Calculated properties

SiO₂(101) (α-cristobalite, 4.9 single silanols/nm²), band of the antisymmetric C-H stretch of CH3 bonded to O (4 modes per cell) at the reacting site after the step O-H* + Si(nPr)(OMe)3 → O-Si(nPr)(OMe)2* + MeOH, 1.6 nm² supercell; r²SCAN+rVV10 (remark: not checked against measurements; the product may have lower forms); IR intensity per cell with the field normal to the surface: 18 km/mol
H/Si(100)-(2×1) at 1 ML coverage (one H on each dimerized Si), band of the C-H stretch of CH3 bonded to N (one mode per cell) at the reacting site after the step Si-H* + Hf(NEtMe)4 → Si-NEtMe* + HfH(NEtMe)3, 1.2 nm² supercell; r²SCAN+rVV10 (remark: not checked against measurements; this method's intensities are noisy on Si and Ge, and weak ones by twofold or more; the product may have lower forms); IR intensity per cell with the field normal to the surface: 15 km/mol
β-Si3N4(0001) with 6.0 NH2 and 6.0 NH per nm², band of the twist of NH2 bonded to two Si (mixed with the Mo-N stretch of N bonded to Mo and Si; one mode per cell) at the reacting site before the step N-MoCl4* + NH3 → N-MoCl3(NH2)* + HCl (earlier: MoCl5 binds at N-H and loses Cl as HCl; one surface proton had also moved), 1.5 nm² cell; rev-vdW-DF2 (remark: not checked against measurements); IR intensity per cell with the field normal to the surface: 32 km/mol